{"formula": "Rb4Mg4BiAs3", "sg": "I4mm", "xc": "SCAN+rVV10", "remark": "doubtful: it includes the strain energy of another functional's geometry", "ΔH_f [eV/atom]": -0.7}
{"formula": "Ca5Si2Bi", "sg": "Fmmm", "case": "neutral Ca-on-Bi antisite, 32-atom cell, from the pure elements", "xc": "HSE06", "remark": "doubtful: it includes the strain energy of another functional's geometry", "ΔE_f [eV]": 4.6}
{"formula": "orthorhombic MoSiGe", "sg": "Cmmm, #65", "xc": "optPBE-vdW", "D(E) averaged from about 0.4 eV below to about 0.4 eV above E_F [states/eV per atom]": 0.179}
{"formula": "BaTeI", "sg": "Immm", "case": "(010) surface, 9.7 Å film", "xc": "HSE06", "calculated minimum direct band gap [eV]": 2.003}